Computed values

r2SCAN+rVV10 predicts that an unsupported 8-cation-layer ZrO2 (112) slab cleaved from the tetragonal P42/nmc phase (1 adsorbed HF per face per 37 Å² surface unit cell, indices based on a 3.6 × 3.6 × 5.2 Å unit cell) (remark: not checked against measurements; it may have no barrier to the lower form; only metastable) has an energy relative to the most stable structure found for this film of 29 meV per cation.

r2SCAN+rVV10 gives a free-standing (001) film of 4 cation layers cut from β (C2/m) Ga2O3 (indexed on a 12.2 × 3.0 × 5.8 Å cell, bare) (remark: not checked against measurements; it may have no barrier to the lower form; only metastable) an energy relative to the most stable structure found for this film of 145 meV per cation.